Calculated properties

| compound | case | theory | remark | Cu 2p3/2 BE shift from the substrate signal [eV] |
|---|---|---|---|---|
| bare Cu2O(111) surface | surface Cu atom (bonded to 2 H and O, and to C of the adsorbate; 0.6 Å below the adsorbate-free surface's top heavy atom) beside reacted ZnEt2 (split into C2H5Zn (on Cu and O) and C2H5O (with O from the slab, with no bond to the surface)), coverage 0.81 × 10¹⁴ cm⁻² | PBEsol ΔSCF on r2SCAN+rVV10 geometries | its lab check passed, but had no case like this; another termination may be more stable; the surface is metastable, as it has a lower form; includes a rearrangement of the slab; other products may be lower; less sure for a transition metal in a compound | 0.52 |